First-principles data

## Ge2NiF6 [P-3]
rVV10 results
remark: doubtful: the cell may not be fully relaxed; without LO-TO splitting
highest Γ-point phonon frequency: 437 cm⁻¹

## monoclinic silver carbonate, 12 GPa
GGA-PBEsol results
remark: without LO-TO splitting
highest Γ-point phonon frequency: 1564 cm⁻¹

## InGaS₃ [P6₃/mmc, hexagonal]
GGA-PBEsol results
remark: without LO-TO splitting
highest Γ-point phonon frequency: 369 cm⁻¹

## Cd₃Cu₃S₂Se₄ [P-3m1, trigonal]
PET-OMat-S (machine-learned potential) results
remark: without LO-TO splitting
highest Γ-point phonon frequency: 261 cm⁻¹

## YSc₂Ni₃ [P4/mmm, tetragonal]
PET-OMat-S (machine-learned potential) results
remark: without LO-TO splitting
highest Γ-point phonon frequency: 247 cm⁻¹

## Zn4STe3 [R3m]
GGA-PBEsol results
remark: without LO-TO splitting
highest Γ-point phonon frequency: 303 cm⁻¹

## V2W2C3 [Imm2]
PET-OMat-S (machine-learned potential) results
remark: without LO-TO splitting
highest Γ-point phonon frequency: 768 cm⁻¹

## Zr₄PdLi [P4/mmm, tetragonal]
HSE results
remark: without LO-TO splitting
highest Γ-point phonon frequency: 371 cm⁻¹